Calculated properties

Within r2SCAN meta-GGA, V_As near the HfO<sub>2</sub>/GaAs(110) interface (7.1 Å into the GaAs from interface 1, the upper (110) face of GaAs against HfO2, at a site bonded to 4 Ga) (remark: one site in one model; shallow levels aren't counted; the defect moves or rebonds away from this site) is found to have an equilibrium trap charge state with the Fermi level at E<sub>v</sub> of GaAs of 1 e and a q (E<sub>F</sub> at GaAs CBM) of -3 e.

Within TASK, H_i in the interface region of Al<sub>2</sub>O<sub>3</sub> on As-terminated GaAs(001) (1.0 Å into the GaAs from interface 2, the lower As-terminated (001) face of GaAs against Al2O3, bonded to 1 As at charge +1, bonded to 1 As at charge -1) (remark: one site in one model; shallow levels aren't counted) is found to have an equilibrium trap charge state with the Fermi level at E<sub>v</sub> of GaAs of 1 e and a q (E<sub>F</sub> at GaAs CBM) of -1 e.